{"compound": "SnAsS3", "space_group": "R-3, rhombohedral", "system": "at the lattice parameters of SnPS3", "method": "LDA", "hole effective mass (harmonic mean over directions) [m0]": 0.662}
{"compound": "Ca2GeO4", "space_group": "I4/mmm, tetragonal", "system": "P = 16 GPa", "method": "PBEsol", "bulk elastic modulus [GPa]": 219}